First-principles data

PBE0-D3(BJ)//ωB97X-D3(BJ) predicts that the dissociation of gaseous W(C2H4)(CO)5 into W(CO)5 and C2H4 (remark: not checked against measurements) has a dissociation energy at 0 K of 1.46 eV.

RPBE//rev-vdW-DF2 gives adsorbed AlHF2 on Al/Ir-terminated IrAl(110) (remark: the same calculation in rev-vdW-DF2 missed its lab check; a bond is so stretched that an adsorbate may be little more than its pieces) an adsorption energy (negative values indicate binding) of -2.48 eV and a formation energy w.r.t. Al(s) + HF(g) + H2(g) of -4.56 eV.

ωB97M-V//r²SCAN+rVV10 gives HCOOH on a-SiO2 with 2.1 OSiMe3 and 2.1 OH per nm² (coverage 0.69 per nm², reacted: C2H5O2 (with CH3 from the surface, on Si)) (remark: not checked against measurements; one small patch, and a learned potential made the glass; the surface is metastable, as it has a lower form; other products may be lower) a reactive chemisorption energy, gas-phase reference (negative = exothermic) of -1.34 eV.

B2GP-PLYP-D3(BJ)//ωB97X-D3(BJ) predicts that the gas-phase dissociative ionization e⁻ + HfF4(PMe3) → HfF3(PMe3) + F⁺ + 2 e⁻ (remark: not checked against measurements) has a thermodynamic threshold energy at 0 K of 24.36 eV.

LAK ΔSCF on r²SCAN geometries predicts that an O atom (neighbours Ga at 1.81 Å (which has 4 O), Zn at 1.92 Å (4 O), In at 2.12 Å (5 O); 3.58 Å from the defect) at an O vacancy holding one H (charge -1; as H on metal; the missing O was bonded to 2 In and 1 Ga; nearest metals Ga at 1.8 Å, In at 2.2 Å, Zn at 2.7 Å, Ga at 3.0 Å and In at 3.2 Å) in amorphous InGaZnO4 of low density (4.75 g/cm³) (remark: not checked against measurements; a learned potential made the glass; it may ionize in a larger cell; metals trap two of the electrons, and in HSE06 such forms are almost never as stable as charge +1; without the cell's charged background, about 0.2 eV higher per unit of positive charge) has an O 1s BE shift vs. mean O BE of the defect-free film of -0.32 eV.

harmonic transition-state theory on optB88-vdW//rev-vdW-DF2 gives cyclo[CCHCHCHCH]_ad → CHCHCHCHC_ad on the (0001) surface of Ru (remark: the same calculation in rev-vdW-DF2 missed its lab check on barriers) a log10 k_fwd (s⁻¹) at 200 °C of 6.6, a log10 k_fwd (s⁻¹) at 300 °C of 7.7, a log10 k_fwd (s⁻¹) at 400 °C of 8.5 and a 300 °C reverse rate constant, log10(k/s⁻¹) of 0.4.

harmonic transition-state theory on optB88-vdW//rev-vdW-DF2 gives the elementary step (CH3)3CNH2* → CH3C(CH2)(CH3)NH2* + H* on F-covered Ir(111) with 11.6 preadsorbed F atoms per nm² (cell cross-section 1.03 nm^2) (remark: the same calculation in rev-vdW-DF2 missed its lab check on clean surfaces' barriers; may be too fast, as any rise to the separated fragments isn't counted) a log10 k_fwd (s⁻¹) at 200 °C of 7.7, a log10 k_fwd (s⁻¹) at 300 °C of 8.6 and a log10 k_fwd (s⁻¹) at 400 °C of 9.2.

transition-state theory on r²SCAN+rVV10 gives a single H2 molecule on freestanding ML h-BN with one O-substituted nanopore (central N + 3 nearest neighbors removed, 6 edge atoms replaced) (remark: not checked against measurements; rough, by a factor of ten or more; no tunnelling) a per-pore rate of crossing the membrane barrier as log₁₀(r/s⁻¹), from the free gas at 25 °C and 1 bar of 2.2, a log10 of the permeation rate prefactor (s⁻¹ per pore, from the gas phase at 1 bar, 25 °C) of 6.2, a per-pore rate of crossing the membrane barrier as log₁₀(r/s⁻¹), from the free gas at 400 °C and 1 bar of 5.3 and a log10 of the permeation rate prefactor (s⁻¹ per pore, from the gas phase at 1 bar, 400 °C) of 7.0.

RPBE//rev-vdW-DF2 predicts that the reaction SiH4* + Cl* → SiH3* + HCl* on Mo(110) precovered with 5.3 Cl per nm² (1.12 nm² cell) (remark: not checked against measurements; the layer rearranges into a higher form than its reference, and a lower one may exist; it may split as it lands; an adsorbed state may be short-lived) has a surface reaction energy ΔE, each adsorbate in its own cell of 1.14 eV.

PBE0-D3(BJ)//ωB97X-D3(BJ) predicts that the gas-phase dissociative ionization e⁻ + GeCl2(OiPr) → GeCl(OiPr) + Cl⁺ + 2 e⁻ (remark: not checked against measurements) has a thermodynamic threshold energy at 0 K of 14.94 eV.

ωB97X-D3(BJ) gives gaseous SeO2F⁺ (singlet, rearranged, cation of: fluorodioxoselenium) an ω_harm (mode 1 of 6, numbered by increasing wavenumber) of 286 cm⁻¹, an ω_harm (mode 2 of 6, numbered by increasing wavenumber) of 311 cm⁻¹, an ω_harm (mode 3 of 6, numbered by increasing wavenumber) of 630 cm⁻¹, an ω_harm (mode 4 of 6, numbered by increasing wavenumber) of 740 cm⁻¹, an ω_harm (mode 5 of 6, numbered by increasing wavenumber) of 822 cm⁻¹ and an ω_harm (mode 6 of 6, numbered by increasing wavenumber) of 1021 cm⁻¹.

rev-vdW-DF2//r²SCAN+rVV10 predicts that the reaction Hf(hfac)3* + Cl* → Hf vacancy + HfCl(hfac)3(g) at a top Hf atom (originally bonded to 4 O and 3 Cl) on Cl-covered monoclinic HfO2(-111), 9.2 Cl atoms/nm² (1.31 nm^2 surface supercell) (remark: not checked against measurements; a state may be metastable; crowded by its periodic images; includes the strain of a crowded layer; may include a rearrangement of the surface) has an E_des of the etch product of 1.46 eV.

r²SCAN+rVV10//rev-vdW-DF2 predicts that CH3NH* → CH3* + NH* on W(110) (remark: the same calculation in rev-vdW-DF2 missed its lab check) has a barrier height from the adsorbed reactant to the transition state of 1.25 eV.

HSE gives a magnesium interstitial (Mg_i) in GeSi3 (P-4m2) (ordered structure, atoms exchanged with the bulk elements) (remark: a lower state may be missing; not checked against measurements) a defect formation enthalpy with the Fermi energy at midgap of 1.84 eV, an equilibrium charge state for a mid-gap Fermi level of 2 e, a formation energy at the VBM for charge state +2 of 0.92 eV and a formation energy at the VBM for charge state +1 of 1.65 eV.

PBEsol + Boltzmann transport with electron-phonon scattering gives AlB2-type LuB2 (P6/mmm) (remark: the same calculation in r2SCAN missed its lab check on Hall coefficients for a constant mean free path) an initial slope dρ_H/dB of the ordinary Hall resistivity for B ∥ a at 295 K (negative if electron-like) of 0.656 ×10⁻¹⁰ m³/C, an initial slope dρ_H/dB of the ordinary Hall resistivity at 295 K for B ∥ c (negative if electron-like) of -0.069 ×10⁻¹⁰ m³/C, an orientation-averaged normal Hall coefficient at 295 K (low field, negative for n-type conduction) of 0.415 ×10⁻¹⁰ m³/C and a lattice-scattering-limited Hall mobility at 295 K based on averages over directions of 4.6 cm²/(V s).

CCSD(T)//PBE0-D3(BJ) predicts that the gas-phase reaction Cu(acac)(PF3) → Cu(acac) + PF3 (acac: acetylacetonato) has a DH_298 (bond dissociation enthalpy) of 137.4 kJ mol⁻¹.

r²SCAN+rVV10 + transition-state theory with a kT/h prefactor predicts that normal Al-O bond near the interface of a-Al2O3 on a-InGaZnO4 (0.3 Å into the amorphous InGaZnO4 from interface 1, total charge 0, reaction: among the atoms of Al-O + H2, a step that breaks In-O, Zn-O, Zn-O and H-H and forms Zn-O, Zn-H, Zn-O and O-H) (remark: one path at one site in one model; a more direct path may be much lower; not checked against measurements) has a lg(k_f/s⁻¹), ZPE-corrected, at 125 °C of -9.3, a lg(k_f/s⁻¹), ZPE-corrected, at 400 °C of 0.0, a common logarithm of the zero-point-corrected back-reaction rate in s⁻¹ at 125 °C of 2.6 and a common logarithm of the zero-point-corrected back-reaction rate in s⁻¹ at 400 °C of 7.0.

rev-vdW-DF2 gives decomposition of adsorbed SiCl2SiCl3 to adsorbed SiCl3 and adsorbed SiCl2 on Co/Si-terminated CoSi(100) (remark: not checked against measurements; an adsorbate has partly split) a surface reaction energy ΔE, each adsorbate in its own cell of -0.27 eV.

rev-vdW-DF2 predicts that Ir in place of one Cu atom 1.0 Å below the Al-terminated θ-CuAl2(001) surface has a Δz of Ir from the topmost clean-surface atoms (positive outward) of -0.95 Å, a Δr(Ir) relative to the lattice site of 0.03 Å, a shortest Ir–Al distance of 2.50 Å, a shortest Ir–Cu distance of 2.56 Å, a partial charge on Ir from Bader analysis of -3.98 e and a maximum host-atom displacement of 0.14 Å.

r²SCAN ΔSCF predicts that an O atom (neighbours Zn at 2.02 Å (which has 4 O), Zn at 2.06 Å (4 O), Zn at 2.09 Å (4 O), In at 2.12 Å (5 O); 2.34 Å from the defect) at an O vacancy (charge +2; the missing O was bonded to 3 In and 2 Zn; nearest metals Zn at 2.2 Å, In at 2.4 Å, In at 2.4 Å, Zn at 2.4 Å and In at 2.6 Å) in amorphous In-Zn oxide (In:Zn = 1:2) (remark: not checked against measurements; a learned potential made the glass; without the cell's charged background, about 0.2 eV higher per unit of positive charge) has an O 1s BE shift vs. mean O BE of the defect-free film of 0.54 eV.

DD-PBE0 on HSE06 geometries gives C on Si's site next to Sb on Si's site in diamond cubic Si (Fd-3m) (charge 0, spin 1/2, about C3v symmetry, nucleus: Si with 4 Si at 2.36 Å, 8.08 Å from the atom with the most spin, mean of 3 alike) a net spin within the atom's Voronoi cell of 0.015 electrons.

ωB97M-V/SMD//B3LYP-D4 with 12 explicit outer waters gives the aqueous equilibrium [Sr(H2O)9]²⁺ + Cl⁻ ⇌ [SrCl(H2O)7]⁺ + 2 H2O (remark: this method missed its lab check; the method's mean absolute error on like measurements is 1.8 log units) a lg K for complex formation at 25 °C of -1.6 and a standard Gibbs free energy of reaction at 25 °C of 9.0 kJ mol⁻¹.

ωB97M-V//ωB97X-D3(BJ) predicts that the gas-phase dissociation SnCl(NMe2)⁻ → Sn(NMe2)⁻ + Cl (remark: not checked against measurements) has an energy change on dissociation at 0 K of 4.39 eV.

GGA-PBEsol predicts that the sulfur–vacancy pair moving on the nitrogen sublattice in beta-N4Si3 (path: the lowest for long-range travel, charge +2) (remark: a rival form or path lies close; not checked against measurements) has a pressure derivative of the migration barrier, dE_m/dP of 2.8 Å³, a ∂E_m/∂ε_biax in the (001) plane, tensile strain positive of -221 meV/%, a lowest (signed) strain coefficient of the migration energy among orientations, under uniaxial tension along [100] of -248 meV/% and a maximum strain derivative of the migration barrier over orientations, uniaxial stress along [100] (tensile strain positive) of 146 meV/%.

r²SCAN+rVV10 predicts that a single Cu adatom on Cu(100) with 25% of the surface-layer atoms replaced by Al (remark: the added element's arrangement is assumed) has a nearest-neighbour distance to Cu at the preferred adsorption site of 2.39 Å, a perpendicular height over the clean surface's highest atom, in the most favorable site of 1.52 Å, an atoms-in-molecules (AIM) charge at the lowest-energy site of -0.33 e and an abs(μ_spin) on the adatom (Hirshfeld, lowest site) of 0.00 μ_B.

ωB97M-V/C-PCM//B3LYP-D4 gives the aqueous cleavage of the Si-O bond of Si(CH3)3-OSi(OH)3 (a cluster model of a silylated oxide or low-k film) by HF with H3O⁺ (direct mechanism with no adduct intermediate, 3 additional explicit waters, preformed etchant complex at 1 mol/L) (remark: this method missed its lab check) a maximum Gibbs energy rise from the reactants or any minimum to a later transition state at 25 °C of 96.1 kJ mol⁻¹ and a log10 of the Eyring rate constant per bond (s⁻¹) at 25 °C and 1 M preassociated etchant of -4.0.

r²SCAN+rVV10 gives Hf-substituted perovskite BaTiO3 (4 Hf on Ti sites per 8 formula units) (one quasi-random cell, stress-free, space group Cc) (remark: not checked against measurements) an effective coordination number (ECN) of titanium of 5, a largest Ti displacement magnitude u_max from ideal positions of 0.17 Å, an average Hf–ligand bond length of 2.074 Å, a smallest nearest-neighbor distance around Hf of 2.035 Å, an effective coordination number (ECN) of hafnium of 6 and a largest Hf displacement magnitude u_max from ideal positions of 0.04 Å.

r²SCAN-D4//ωB97X-D3(BJ) gives the gas-phase dissociation GaMe(OtBu) → Ga(OtBu) + CH3 (remark: not checked against measurements) a dissociation energy at 0 K of 0.92 eV.

PBEsol ΔSCF on r²SCAN+rVV10 geometries predicts that a Cl atom (bonded to Al of the surface) of the adsorbed product of the step HfCl4 → HfCl3* + Cl* on bare α-Al2O3(0001) (coverage 0.73 per nm²) (remark: its lab check passed, but had no case like this; the product may have lower forms) has a Cl 2p3/2 binding energy (referenced to the vacuum level of the adsorbate-free surface, calibrated to one measured line) of 202.75 eV.

B2GP-PLYP-D3(BJ)//ωB97X-D3(BJ) predicts that the gas-phase dissociative electron attachment e⁻ + Mo(PF3)5 → Mo(PF3)4 + PF3⁻ (remark: not checked against measurements) has a thermodynamic threshold energy at 0 K of 2.17 eV.

r²SCAN predicts that HfO2 (Pca2₁) doped with Ce at 12.5% of the cation sublattice (one Hf28Ce4O64 quasi-random supercell as a single-domain (111) film, equibiaxial strain of +2%, Voigt axes set with 1 on the long axis and 3 on the polarization vector counted from the fluorite structure) (remark: not checked against measurements) has a stiffness tensor element c44 of 82 GPa, a stiffness tensor element c55 of 54 GPa and a stiffness tensor element c66 of 98 GPa.

r²SCAN+rVV10 predicts that the reaction RuO3(OH)* + H2 → (RuO3(OH)·H2)* (with its H-H bond parted) on AlN(0001), with NH2 on three in four of the top Al atoms and NH3 on the rest, carrying the product of N-H* + RuO4 → N-RuO3(OH)* (simulation cell cross-section 1.00 nm²) (remark: not checked against measurements; a structure isn't fully relaxed; the polar slab has an unscreened field; the reference surface relaxed to a lower form; the surface rearranged as it relaxed) has a ΔE_rxn (separated reactants → adsorbed products, surface annealed) of -2.51 eV.